## B2AsSb in P-4m2
DFT (PBE) results
formation energy per atom: 0.23 eV atom⁻¹

## Mg3Cd4S2Se5 in R3m
PET-OMAD-S (machine-learned potential) results
formation energy per atom: -0.87 eV atom⁻¹